DFT results

r2SCAN meta-GGA predicts that an O vacancy near the interface of amorphous Al2O3 on β-Ga2O3(-201) (1.4 Å into the amorphous Al2O3 from interface 1, at a site bonded to 3 Al) (remark: one site in one model; shallow levels aren't counted; a lower structure may be missing) has an equilibrium charge state for E_F at E_V of β-Ga2O3 of 2 e and a stable defect charge with Fermi energy at the conduction band bottom of β-Ga2O3 of 0.00 e.